Computed values

compound & symmetry & functional & static relative permittivity & experimental value \\
\hline
1T-Sc2CCl2 & P-3m1 & r2SCAN+rVV10 & 20 & - \\
MoSeTe & Pnma & r²SCAN & 14 & - \\
strontium magnesium hydride SrMgH$_4$ & Cmc2$_1$ & r²SCAN & 12 & - \\
La$_3$O$_{12}$Sb$_5$ & I$\bar{4}$3m & r²SCAN & 20 & - \\
BCaNaO$_3$ & P6$_3$/m & r²SCAN & 9 & - \\
ClTe & C2/m & r2SCAN+rVV10 & 43 & - \\
wurtzite BrLi & P6$_3$mc & r²SCAN & 5 & BrLi (Fm-3m): static permittivity 13.2 (table mostly at 300 K) \\
calcium indium aluminum sulfide CaInAlS$_4$ & I$\bar{4}$ & r²SCAN & 12 & - \\
potassium sodium silver chloride KNa$_2$Ag$_2$Cl$_5$ & I4/mmm & PBEsol & 18 & - \\
NaOH & Imm2 & r²SCAN & 10 & - \\
ClFK & I4/mmm & HSE06 & 7 & - \\
LaSiAsO6 & P312 & r²SCAN & 15 & - \\
bismoclite (BiClO) & - & HSE06 & 57 & - \\
AcClO & P4/nmm & r2SCAN+rVV10 & 12 & - \\
AsLuO$_4$ & I4$_1$/amd & r²SCAN & 10 & - \\
Be$_2$C$_6$N$_6$Os & Immm & PBEsol & 4 & - \\